DFT (PBE) run on rhombohedral ordered Sc0.5In0.5N [No. 166] finished: computed widest gap near the Fermi level = 1.886 eV, computed gap between filled and empty levels = 1.886 eV